Computed values

We ran ωB97M-V/SMD//B3LYP-D4 with no outer waters on [Pt(C$_2$H$_4$NO$_2$)(OH)$_3$(H$_2$O)] dissolved in water (octahedral, singlet, ligand bound by 1 amine N and 1 carboxyl O; ligand, in any protonation state: glycinate) and found that its intrinsic atomic orbital charge on Pt is 1.69 e, its intrinsic atomic orbital charge on the glycinate ligand is -0.35 e, its mean intrinsic atomic orbital charge per hydroxide ligand is -0.52 e, its intrinsic atomic orbital charge on the water ligand is 0.21 e and its intrinsic atomic orbital charge on the most positive H is 0.452 e.